{"formula": "InGaZnO4 in the amorphous phase", "case": "Ga atom (bonded to 4 O; 2.36 Å from the defect) at an O vacancy (charge +2; the missing O was bonded to 1 In, 1 Ga and 1 Zn; nearest metals In at 2.1 Å, Zn at 2.2 Å, Ga at 2.4 Å, Zn at 2.9 Å and Zn at 3.0 Å)", "xc": "LAK on r²SCAN geometries", "remark": "such values missed their lab check; a learned potential made the glass", "C_Q (e²qQ/h) of ⁷¹Ga [MHz]": 21.5}
{"formula": "amorphous Ga2O3", "case": "Ga atom (bonded to 4 O at 1.79 to 1.97 Å), defect-free, quenched sample 2", "xc": "LAK on r²SCAN geometries", "remark": "such values missed their lab check; a learned potential made the glass", "C_Q (e²qQ/h) of ⁷¹Ga [MHz]": 34.9}